r²SCAN predicts that boron on the carbon site in Ti2C (Fd-3m, #227) (doped with 6.25% boron) has a density of states within about 0.4 eV of the Fermi level of 0.513 states/eV per atom.